{"formula": "FePtPdNi", "sg": "Pmm2, no. 25", "case": "biaxial ε_∥ = +3.6%, (001) plane", "xc": "MACE-MPA-0 (machine-learned potential)", "volume [Å³/atom]": 14}